First-principles data

At the DFT (r2SCAN) level, HgB<sub>4</sub>O<sub>7</sub> (mercury tetraborate) [#63] shows a Voigt–Reuss–Hill shear modulus of 106.2 GPa, a modulus of elasticity (Hill average) of 273.9 GPa, a Poisson's ratio (Voigt–Reuss–Hill average) of 0.289, a polycrystalline longitudinal elastic wave velocity v<sub>l</sub> of 7.816 km/s and a v<sub>t</sub> (polycrystal) of 4.255 km/s.
According to rev-vdW-DF2, LaHAt2 [R3m] has a Voigt–Reuss–Hill shear modulus of 13.95 GPa, a modulus of elasticity (Hill average) of 34.78 GPa, a stiffness matrix element C11 of 65.56 GPa, a stiffness matrix element C12 of 15.66 GPa and a stiffness matrix element C13 of 7.57 GPa.
According to EAM (force field), Cu<sub>2</sub>FeAl [#225] (remark: not the ground state) has a Voigt–Reuss–Hill shear modulus of 46.93 GPa, a modulus of elasticity (Hill average) of 125.6 GPa, a stiffness matrix element C11 of 160.9 GPa, a stiffness matrix element C12 of 114.2 GPa, a stiffness matrix element C44 of 74.65 GPa and a Poisson's ratio (Voigt–Reuss–Hill average) of 0.339.
At the DFT (r2SCAN) level, Cs<sub>2</sub>CdGeO<sub>4</sub> [#82] shows a Voigt–Reuss–Hill shear modulus of 18.21 GPa, a modulus of elasticity (Hill average) of 49.16 GPa, a stiffness matrix element C11 of 107.9 GPa, a stiffness matrix element C12 of 32.52 GPa and a stiffness matrix element C13 of 46.51 GPa.
According to MACE-MPA-0 (machine-learned potential), Ge<sub>8</sub>Bi<sub>2</sub>AsP<sub>3</sub> [#6] has a Voigt–Reuss–Hill shear modulus of 22.59 GPa, a modulus of elasticity (Hill average) of 59.86 GPa, a Poisson's ratio (Voigt–Reuss–Hill average) of 0.325, a polycrystalline longitudinal elastic wave velocity v<sub>l</sub> of 3.661 km/s, a v<sub>t</sub> (polycrystal) of 1.864 km/s and a θ<sub>D</sub> from elastic constants of 224.4 K.
According to PET-OMat-S (machine-learned potential), TiMnIrCu [#131] has a Voigt–Reuss–Hill shear modulus of 76.84 GPa, a modulus of elasticity (Hill average) of 198.9 GPa, a stiffness matrix element C11 of 213.6 GPa, a stiffness matrix element C12 of 118.1 GPa, a stiffness matrix element C13 of 131.3 GPa and a stiffness matrix element C33 of 274.8 GPa.
According to DFT (PBEsol), Ga<sub>2</sub>Al<sub>4</sub>As<sub>3</sub>Sb<sub>3</sub> [#156] has a Voigt–Reuss–Hill shear modulus of 31.62 GPa, a modulus of elasticity (Hill average) of 80.46 GPa, a stiffness matrix element C11 of 104.3 GPa, a stiffness matrix element C12 of 38.35 GPa, a stiffness matrix element C13 of 31.58 GPa and a stiffness matrix element C33 of 118.3 GPa.
At the PET-OMat-S (machine-learned potential) level, Sc<sub>2</sub>HfAs<sub>3</sub> [#139] shows a Voigt–Reuss–Hill shear modulus of 57.15 GPa, a modulus of elasticity (Hill average) of 143.3 GPa, a stiffness matrix element C11 of 167.5 GPa, a stiffness matrix element C12 of 90.80 GPa, a stiffness matrix element C13 of 31.26 GPa and a stiffness matrix element C33 of 232.1 GPa.
According to SevenNet-l3i5 (machine-learned potential), ThSeF<sub>2</sub> [#59] (same cell size and shape as ThSF<sub>2</sub>) has a Voigt–Reuss–Hill shear modulus of 43.13 GPa, a modulus of elasticity (Hill average) of 117.4 GPa, a Poisson's ratio (Voigt–Reuss–Hill average) of 0.361, a polycrystalline longitudinal elastic wave velocity v<sub>l</sub> of 4.739 km/s, a v<sub>t</sub> (polycrystal) of 2.211 km/s and a θ<sub>D</sub> from elastic constants of 291.6 K.
According to SevenNet-l3i5+D3(BJ) (machine-learned potential), MgCd4Te5 [R3m] has a Voigt–Reuss–Hill shear modulus of 10.84 GPa, a modulus of elasticity (Hill average) of 29.75 GPa, a stiffness matrix element C11 of 57.08 GPa, a stiffness matrix element C12 of 31.60 GPa, a stiffness matrix element C13 of 27.89 GPa and a stiffness matrix element C33 of 60.90 GPa.
At the DFT (r2SCAN) level, TaRuFeIn [F-43m] shows a Voigt–Reuss–Hill shear modulus of 119.4 GPa, a modulus of elasticity (Hill average) of 304.9 GPa, a stiffness matrix element C11 of 374.4 GPa, a stiffness matrix element C12 of 154.6 GPa, a stiffness matrix element C44 of 126.2 GPa and a Poisson's ratio (Voigt–Reuss–Hill average) of 0.277.
According to DFT (r2SCAN), In2Al4As3Bi3 [P3m1] (on the lattice of In2Al4As3Sb3) has a Voigt–Reuss–Hill shear modulus of 27.09 GPa, a modulus of elasticity (Hill average) of 71.02 GPa, a stiffness matrix element C11 of 102.5 GPa, a stiffness matrix element C12 of 44.61 GPa, a stiffness matrix element C13 of 37.92 GPa and a stiffness matrix element C33 of 117.6 GPa.
At the SevenNet-0+D3(BJ) (machine-learned potential) level, Rb<sub>2</sub>ReF<sub>6</sub> [#164] (same cell size and shape as K<sub>2</sub>ReF<sub>6</sub>) shows a Voigt–Reuss–Hill shear modulus of 18.68 GPa, a modulus of elasticity (Hill average) of 49.76 GPa, a stiffness matrix element C11 of 78.92 GPa, a stiffness matrix element C12 of 40.92 GPa, a stiffness matrix element C13 of 36.72 GPa and a stiffness matrix element C33 of 62.83 GPa.
According to PET-MAD-S 1.6 (machine-learned potential), MgHg<sub>2</sub>WN<sub>4</sub> [#121] has a Voigt–Reuss–Hill shear modulus of 35.58 GPa, a modulus of elasticity (Hill average) of 96.17 GPa, a stiffness matrix element C11 of 144.9 GPa, a stiffness matrix element C12 of 87.58 GPa, a stiffness matrix element C13 of 89.71 GPa and a stiffness matrix element C33 of 147.8 GPa.
At the PET-OMAD-S (machine-learned potential) level, SrCaB4C4 [P4/nbm] shows a Voigt–Reuss–Hill shear modulus of 94.53 GPa, a modulus of elasticity (Hill average) of 230.0 GPa, a Γ-point frequency of the computational cell's topmost phonon branch of 1289 cm⁻¹, an energy relative to the I422 ordering of -11.18 meV atom⁻¹, a Poisson's ratio (Voigt–Reuss–Hill average) of 0.216 and a polycrystalline longitudinal elastic wave velocity v<sub>l</sub> of 8.871 km/s.
According to SevenNet-l3i5 (machine-learned potential), IrAl<sub>2</sub>BiO<sub>8</sub> [#65] has a Voigt–Reuss–Hill shear modulus of 88.67 GPa, a modulus of elasticity (Hill average) of 228.4 GPa, a Poisson's ratio (Voigt–Reuss–Hill average) of 0.288, a polycrystalline longitudinal elastic wave velocity v<sub>l</sub> of 6.352 km/s, a v<sub>t</sub> (polycrystal) of 3.465 km/s and a θ<sub>D</sub> from elastic constants of 518.5 K.